Calculated properties

With DFT-r2SCAN, we obtain for InGaWO6 (space group P-31c, trigonal) an effective mass of electrons in the (001) plane of 1.9 m0 and an electron m* (∥ c) of 1.1 m0.

With r²SCAN+rVV10, we obtain for PtPS (space group Pbcn, orthorhombic) an electron m* (∥ c) of 0.60 m0, a me* along b of 1.3 m0 and an electron effective mass along a of 3.5 m0.

With DFT-r2SCAN, we obtain for Cd2ZnS3 (space group Imm2, orthorhombic) a me* along b of 0.17 m0, an electron effective mass along a of 0.18 m0 and an electron m* (∥ c) of 0.18 m0.

Calculations on beta-calcium nitride with DFT-r2SCAN yield an effective mass of electrons in the (001) plane of 0.38 m0 and an electron m* (∥ c) of 0.22 m0.

Calculations on SnSbF5 (space group Pbcm, orthorhombic) with r²SCAN+rVV10 yield an electron effective mass along a of 1.3 m0, a me* along b of 1.4 m0 and an electron m* (∥ c) of 1.5 m0.

Calculations on C12H13NO3RuSi (space group P-1, triclinic) with r²SCAN+rVV10 yield an electron effective mass at 12° from the c axis of 6.4 m0, an electron m* at 22° relative to [1−10] of 11 m0 and an electron m* at 18° relative to [11−1] of 39 m0.

Calculations on C10H6Cl4O2P2 (space group P21) with r²SCAN+rVV10 yield an electron m* at 9° relative to [101] of 4.2 m0, an electron m* at 6° relative to [10−1] of 22 m0 and a me* along b of 39 m0.

Calculations on BiCo2GaS6 (space group P21/m, monoclinic) with DFT-r2SCAN yield a me* along b of 0.75 m0, an electron m* at 6° relative to [101] of 1.1 m0 and an electron m* at 10° relative to [10−1] of 9.0 m0.

Calculations on Bi2(SO4)3 (space group C2/c) with DFT-r2SCAN yield an electron effective mass me* at 8° from a of 0.74 m0, a me* along b of 1.1 m0 and an electron m* at 8° relative to the a–b plane normal of 3.1 m0.

Calculations on Tl2VI2Br4 (space group Immm, orthorhombic) with r²SCAN+U+rVV10 yield a me* along b of 8.3 m0, an electron effective mass along a of 9.0 m0 and an electron m* (∥ c) of 9.3 m0.

Calculations on CsLi2PuBr6 (space group R3, rhombohedral) with r²SCAN+rVV10 yield an electron m* (∥ c) of 38 m0.

With DFT-r2SCAN, we obtain for bismuth zinc titanate (space group I4mm, tetragonal) an effective mass of electrons in the (001) plane of 0.34 m0 and an electron m* (∥ c) of 0.42 m0.